We ran RPBE on the Σ9 (221)[1-10] symmetric tilt grain boundary in fluorite CoSi2 (remark: not checked against measurements; may include another fault beside the boundary; a lower structure may exist) and found that its work of separation per unit area is 2.13 J/m^2.
When amorphous indium gallium oxide (In:Ga = 3:1 in atomic ratio) with interstitial hydrogen (realization no. 3 of the 180-atom cell, electron chemical potential at the CBM, atomic reference ½H2) is calculated with DD-PBE0 (remark: a learned potential made the glass; the activation energy is too high, to judge by measurements), the ΔE_f(min) + ΔE_m(long-range) for charge state +1 is 0.23 eV.
When SiHN(C(CH3)(NCH3))(CH3)* + H* formation from SiH2N(C(CH3)(NCH3))(CH3)* on a (111)-oriented Ir surface is calculated with RPBE//rev-vdW-DF2 (remark: the saddle is mainly another motion than the bond's breaking), the E_TS − E_IS, with the adsorbed reactant as initial state is 0.03 eV.
We ran ωB97X-D3(BJ) on gaseous IrH2⁺ (triplet, cation of: iridium dihydride) and found that its Hirshfeld charge q(Ir) is 0.82 e, its Hirshfeld charge per H atom is 0.09 e, its integrated spin density on the Ir atom (Hirshfeld partitioning) is 1.97 and its Hirshfeld atomic spin population of each H is 0.01.
We ran GGA-PBEsol on monoclinic (P21/c) ZrO2 with Sr on 3.12% of the cation sites and compensating vacancies on 1.56% of the O sites (clamped to the polar phase's (111) plane at +3% biaxial strain, in its own lowest orientation, one quasi-random Zr31SrO63 cell) (remark: not checked against measurements) and found that its shortest cell edge in the pseudocubic setting is 4.996 angstrom, its median of the three pseudocubic lattice parameters is 5.167 angstrom and its longest pseudocubic lattice parameter is 5.362 angstrom.
When electron-impact cracking of GeBrI gas to GeBr⁺ + I + 2e⁻ is calculated with PBE0-D3(BJ)//ωB97X-D3(BJ) (remark: not checked against measurements), the thermodynamic threshold energy at 0 K is 10.14 eV.
When an In atom (bonded to 6 O at 2.09 to 2.53 Å) in amorphous oxide with a metal composition of In:Ga:Zn = 2:1:1 (undefected host, quenched structure no. 2) is calculated with r²SCAN (remark: such values missed their lab check, which had only other elements; a learned potential made the glass), the C_Q(¹¹⁵In) is -225 MHz and the quadrupolar asymmetry is 0.43.
When the reaction [C6H4N3]* + Mo(CO)6 → [C6H4N3]Mo(CO)5* + CO at a full inhibitor layer of benzotriazole (bound by benzotriazole + OH* → C6H4N3* + H2O; 3.6 per nm²) on a-Al2O3 with an OH site density of 7.2 sites/nm² (1.11 nm² supercell, gas pressure 10 Pa) is calculated with transition-state theory on HSE06-D3(BJ)//r2SCAN+rVV10 (remark: not checked against measurements; one patch of a glass that a learned potential made; the slab has a lower form; with estimated vibrations), the Arrhenius E_a of the reaction from the adsorbed state at 250 °C is 1.88 eV, the log10(k/s⁻¹) from the adsorbed state at 250 °C is -5.8, the log10 of the backward rate constant (s⁻¹) at 250 °C is 4.2 and the log10 of the reaction probability per surface collision at 250 °C is -17.1.
When the aqueous cleavage of the Zn-O bond of Zn(OH)(H2O)2-OZn(OH)(H2O)2 (a cluster model of an oxide of In, Ga, Zn or Sn, such as IGZO or ITO) by water (3 extra explicit H2O, pure water, hydrolysis reaction) is calculated with r2SCAN-D4/SMD//B3LYP-D4 (remark: this method missed its lab check; the change with temperature is unreliable; the metal has fewer neighbors than in many solids, so may react far more easily than its film; the metal may hold too few waters; ωB97M-V's barriers on metals are below measured ones; forms with a further bridge, which can be much lower, were left out), the log10 k (Eyring, per bond, k in s⁻¹, 80 °C, pure water) is 7.5 and the log10 k (Eyring, per bond, k in s⁻¹, 160 °C, pure water) is 8.1.
When a surface Si atom (bonded to H and 3 Si; 0.3 Å below the adsorbate-free surface's top heavy atom) beside reacted SiH3(NiPr2) (split into C6H16NSi (on Si) and H (on Si)) on bare Si(100), with buckled dimers (p(2×2)) (coverage 0.85 per nm²) is calculated with PBEsol ΔSCF on r2SCAN+rVV10 geometries (remark: its lab check passed, but had no case like this; other products may be lower), the Si 2p3/2 core-electron binding energy (CEBE) from the adsorbate-free substrate's vacuum level on a scale anchored to one measured line is 104.31 eV and the binding energy offset of the silicon 2p3/2 photoemission peak from the substrate's own peak is -0.03 eV.
We ran transition-state theory on rev-vdW-DF2//r2SCAN+rVV10 on the reaction O-H* + Ru(tmm)(CO)3 → O-Ru(CO)3(tmm·H)* (Ru(tmm)(CO)3 = tricarbonyl(trimethylenemethane)ruthenium) at a full inhibitor layer of tris(dimethylamino)(methyl)silane (bound by SiMe(NMe2)3 + H* → SiC5H15N2* + C2H7N; 1.4 per nm²) on a-SiO2 with an OH site density of 4.1 sites/nm² (1.45 nm² supercell, gas pressure 10 Pa) (remark: not checked against measurements; from a constrained structure, not a true saddle; one patch of a glass that a learned potential made; the slab has a lower form; with estimated vibrations) and found that its Arrhenius E_a of the reaction from the adsorbed state at 250 °C is 1.41 eV, its log10(k/s⁻¹) from the adsorbed state at 250 °C is -1.6, its log10 of the backward rate constant (s⁻¹) at 250 °C is 5.0 and its log10 of the forward rate per site in s⁻¹ at 250 °C, ignoring the reverse reaction is -10.4.
We ran scalar-relativistic r2SCAN on the N + Kr system (two neutral atoms in free space) (lowest state found, E(AB) − E(A) − E(B)) (remark: not checked against measurements) and found that its interaction energy at a separation of 0.4 Å is 1027.7 eV, its interaction energy at a separation of 0.45 Å is 743.0 eV, its interaction energy at a separation of 0.5 Å is 551.1 eV, its interaction energy at a separation of 0.6 Å is 324.1 eV, its interaction energy at a separation of 0.7 Å is 200.1 eV and its interaction energy at a separation of 0.8 Å is 122.9 eV.
When the 12 O atoms (those within 4 Å of the defect) at an O vacancy holding one H (charge +1; as H on metal; the missing O was bonded to 2 In, 1 Ga and 1 Zn; nearest metals Ga at 1.6 Å, Zn at 2.0 Å, In at 2.2 Å, In at 2.6 Å and Zn at 3.3 Å) in amorphous InGaZnO4 (cooled at 3 K/ps) is calculated with r²SCAN (remark: not checked against measurements; a learned potential made the glass; without the cell's charged background, about 0.2 eV higher per unit of positive charge), the mean initial-state O 1s core-level shift (CLS) in binding energy vs. the same atoms without the defect is 0.20 eV.
We ran PBEsol + Boltzmann transport with a constant mean free path on V3B2 [P4/mbm] (r2SCAN structure) (remark: not checked against measurements) and found that its relative resistivity change in a transverse magnetic field (orbital effect, averaged over three axes, B times mean free path of 100 T nm) is 1.5 %, its relative resistivity change in a transverse magnetic field (orbital effect, averaged over three axes, B times mean free path of 1000 T nm) is 31 %, its orbital contribution to the longitudinal magnetoresistance at Bλ = 100 T nm, averaged over x, y and z is 0.43 % and its orbital contribution to the longitudinal magnetoresistance at Bλ = 1000 T nm, averaged over x, y and z is 6.7 %.
We ran RPBE on a Si dangling bond (backed by three Si) near the interface of HfO2/SiO2 on Si(001) (0.6 Å into the Si from interface 4, the lower (001) face of Si against SiO2, total charge 0, reaction: Si• + NH3 → Si-NH2 + H) (remark: one path at one site in one model; the released atom ends up bonded, not free; the bonds that change differ from those named; not checked against measurements) and found that its E_IS − E(DB⁰) − E(NH3, gas) is 0.52 eV and its saddle-point energy relative to the neutral dangling bond and NH3 at infinite separation is 1.88 eV.
When a stack of SiO2 on GaN(1-100) (heterointerface 2) is calculated with HSE (remark: one small model of the interface; this method missed its lab check), the valence band edge of GaN relative to that of amorphous SiO2 is 1.27 eV and the conduction band edge offset between GaN and amorphous SiO2 (positive when the GaN edge is lower) is 2.99 eV.
We ran HISS on a near-interface Ge vacancy in SiO2/Si0.75Ge0.25(001) (Si0.75Ge0.25 pseudomorphic to Si) (6.3 Å from interface 1 on the Si0.75Ge0.25 side, at a site with 1 Ge and 3 Si nearest neighbours) (remark: one site in one model; a nearby site is lower; a lower state of another sort isn't counted; not converged with the cell's size; the same calculation in HSE06 missed its lab check) and found that its -1/-2 trap level above the Si0.75Ge0.25 valence band edge is 1.14 eV.
When PtSn4 [Ccce, orthorhombic] (at the r2SCAN equilibrium geometry, lattice constants ordered c < a < b) is calculated with HSE06 + Boltzmann transport with a constant mean free path (remark: the same calculation in r2SCAN missed its lab check), the Hall carrier density at 295 K from the absolute value of the average Hall coefficient is 2.35 ×10²² cm⁻³ and the μ_H/λ at 295 K (mean free path λ in nm) is 1.03 cm²/(V s).
We ran B3LYP-D4/C-PCM with no outer waters on [MoO2(C4H4O6)(OH)(H2O)]⁻(aq) (distorted octahedral, singlet, ligand bound by 1 alcohol O and 1 carboxyl O, protonated at alcohol O and carboxyl O; ligand, in any protonation state: L-tartrate) and found that its r(O–H) for the most positive H is 0.983 angstrom, its zero-point energy (ZPE) is 360.4 kJ mol⁻¹ and its CN_Mo is 6.
We ran r2SCAN+rVV10 on P21/c ZrO2 with 3.12% of the cations replaced by Ba, charge-balanced by O vacancies at 1.56% site concentration (coherent with the (001) plane of the polar phase at +3% biaxial strain, in its own most stable orientation, one SQS supercell (Zr31BaO63)) and found that its volumetric mass density is 5.739 g cm⁻³ and its effective polar optical phonon frequency is 333 1/cm.
When Sn on the Hf site in zircon-type hafnium(IV) silicate (most stable geometry for each charge state) is calculated with HSE (remark: not checked against measurements), the relaxation volume in charge state 0 is -1.4 Å^3, the dE_f/dε for biaxial strain in the (001) plane, tension positive, q = 0 is 57 meV/% and the strain derivative of the defect formation energy under uniaxial tension along [100], charge state 0 is 27 meV/%.
When the metal with the most spin at interstitial H (charge 0; with a neutral H atom or a hole on O) in amorphous In-Zn-O with In:Zn = 1:1 is calculated with LAK on r2SCAN geometries (remark: a learned potential made the glass; the isotropic part lacks core polarization; such forms are almost never the stable ones; most sites ionize in HSE06), the isotropic ⁶⁷Zn hyperfine coupling (mean over 10 sites where that is Zn) is -42.0 MHz, the isotropic ⁶⁷Zn hyperfine coupling (lowest of 10 sites where that is Zn) is -63.0 MHz, the isotropic ⁶⁷Zn hyperfine coupling (highest of 10 sites where that is Zn) is -26.0 MHz and the scatter (1σ) of the isotropic ⁶⁷Zn hyperfine coupling (over 10 sites where that is Zn) is 14 MHz.
We ran r2SCAN with HSE06 band edges on Pb on C's site in 3C-SiC [F-43m] and found that its highest stable charge state is 3 e and its lowest thermodynamically stable charge state is 0.00 e.
We ran r2SCAN+rVV10 on MoCl5 adsorbed on β-Si3N4(0001) with 6.0 NH2 and 6.0 NH per nm² (coverage 0.67 per nm², intact) (remark: not checked against measurements; the gap nearly closes, so it's sensitive to the cell and method) and found that its energy of adsorption, negative when adsorption is favorable is -1.50 eV.
When bis(ethylbenzene)molybdenum adsorbed on a full inhibitor layer of butanal (bound by butanal → C4H7O* + ½ H2; 5.9 per nm²) on bare Mo(110) (1.54 nm² cell) is calculated with transition-state theory on rev-vdW-DF2//r2SCAN+rVV10 (remark: not checked against measurements; with estimated vibrations), the log10 of the rate coefficient for molecular desorption in s⁻¹ at 150 °C is 12.9.
When the reaction Hf(MeCp)2Me(OMe) → Hf(MeCp)2(OMe)* + Me* (Hf(MeCp)2Me(OMe) = methoxo(methyl)bis(methylcyclopentadienyl)hafnium) at a full inhibitor layer of butylphosphonic acid (bound by BuPO3H2 → PC4H10O3* + ½ H2; 5.4 per nm²) on clean Cu(111) (1.48 nm² supercell, gas pressure 10 Pa) is calculated with transition-state theory on optB88-vdW//r2SCAN+rVV10 (remark: not checked against measurements; a product has no bond to the surface, and might desorb; a surface atom is drawn up, over an unknown barrier; from a constrained structure, not a true saddle; the inhibitors move aside, over an unknown barrier; the top may be a constrained point on the way into the layer; with estimated vibrations), the log10 of the backward rate constant (s⁻¹) at 250 °C is 8.6.
When the gas-phase reaction Zr(MeCp)(OMe)3 → Zr(MeCp)(OMe)2 + OMe is calculated with ωB97M-V//PBE0-D3(BJ) (remark: not checked against measurements), the bond dissociation enthalpy at 298 K is 439.4 kJ mol⁻¹, the Δ_rG (298 K, 1 bar) is 386 kJ mol⁻¹, the Δ_rG (500 K, 1 bar) is 347 kJ mol⁻¹ and the Δ_rG (700 K, 1 bar) is 309 kJ mol⁻¹.
We ran r2SCAN+rVV10 on Ca-Hf co-doped wurtzite Al0.75Sc0.25N with 2.08% Ca and 2.08% Hf on the cation sites (unstressed, disorder represented by a single Al34Sc12HfCaN48 quasirandom cell) (remark: this method missed its lab check) and found that its thickness-extensional coupling factor squared, k_t² is 15.8 %.
When oxygen vacancy near the a-Al2O3/a-InGaZn4O7 interface (interface 2, depth 5.1 Å into a-Al2O3, 3 aluminum neighbors) is calculated with r²SCAN (remark: one site in one model; a lower structure may be missing; the same calculation in HSE06 missed its lab check), the disproportionation energy U_eff for 2 D^q → D^(q+1) + D^(q−1), q = +1 is -0.83 eV.
We ran r²SCAN on an In atom (bonded to 6 O at 2.12 to 2.38 Å) in amorphous oxide with a metal composition of In:Ga:Zn = 4:2:3 (undefected host, quenched structure no. 2) (remark: such values missed their lab check, which had only other elements; a learned potential made the glass; the sign means little, as η is near 1) and found that its C_Q(¹¹⁵In) is 181 MHz and its quadrupolar asymmetry is 0.90.
We ran r²SCAN on rhodium aluminide [Pm-3m, cubic] (pure shear stress on the (112) plane in the [-1-11] direction) and found that its G (small strain) is 117 GPa.
When an O atom (bonded to 3 In; 3.35 Å from the defect) at an O vacancy holding one H (charge +1; as H on metal; the missing O was bonded to 4 In; nearest metals In at 2.2 Å, In at 2.2 Å, In at 2.4 Å, In at 2.6 Å and In at 3.6 Å) in am-In2O3 is calculated with r²SCAN (remark: not checked against measurements; a learned potential made the glass; includes a lasting rearrangement of the glass; without the cell's charged background, about 0.2 eV higher per unit of positive charge; with the core hole its sign may differ), the initial-state contribution to the O 1s binding energy shift from the average over O atoms in the defect-free film is -0.84 eV and the initial-state contribution to the O 1s binding energy shift, referenced to the same atom with no defect present is 0.09 eV.